Simulation summary

Crystal, Space group, Functional, Minimum palladium–indium bond distance d_min [Å], Minimum gadolinium–palladium bond distance d_min [Å]
InPdGd, No. 189, r2SCAN, 2.77, 3.04